First-principles data

crystal; symmetry; case; method; remark; result
BaSbH; P1; -1.5% biaxial strain in the (010) plane; HSE06; -; theoretical band gap 0.95 eV
AuCd6; #148; lattice parameters set to Cd6Cu values; PBEsol; -; "mean distance to the nearest neighbour 2.875 Å; mean distance from the Au site to its 12 nearest neighbours 2.999 Å"
Cu4KRbCl4I2; #6; (100)-plane biaxial strain: +1.5%; HSE06; -; "longest distance from Cu to its first shell of neighbours 2.787 Å; strain normal to the (100) plane -1.900 %"
C2HgN2Se2; #14; -; PBEsol+D3(BJ); doubtful: it includes the strain energy of another functional's geometry; energy of formation 0.48 eV per atom